[r2SCAN+rVV10] CsHf6Si6Sb4Te2 [No. 139]: mass per unit volume = 8.61 g/cc, cohesion energy = 5.20 eV atom⁻¹, N(E_F) = 0.269 per eV per atom
[r2SCAN+rVV10] (01-13) K3Sc3Te2Se4 surface [No. 164]: γ_surf = 0.46 J/m²
[r2SCAN] Rb2Lu2Ti3O10 [No. 7]: formation energy from the elements = -3.26 eV atom⁻¹
[r2SCAN] HfTi3PtB7 [No. 164]: shear modulus μ = 181 GPa, E = 434 GPa
[r2SCAN] BeAl2SiO6 [No. 64]: mass per unit volume = 3.65 g/cc, energy above the convex hull of competing phases = 39 meV per atom, cohesion energy = 6.40 eV atom⁻¹
[r2SCAN+U] Ca3CoAs4O14 [No. 5]: shear modulus μ = 37 GPa, E = 98 GPa
[r2SCAN] Mo2ReGeSi5 [No. 107]: formation energy from the elements = -0.31 eV atom⁻¹
[r2SCAN+rVV10] ScZr4ZnSb2 [No. 140]: B_0 = 112 GPa